DFT results

gaseous TiCl4(py)⁻, doublet, anion of: tetrachloro(pyridine)titanium
functional: ωB97X-D3(BJ)
maximum Hirshfeld atomic spin population for Cl: 0.03
Hirshfeld spin population on the C5H5N ligand: 0.02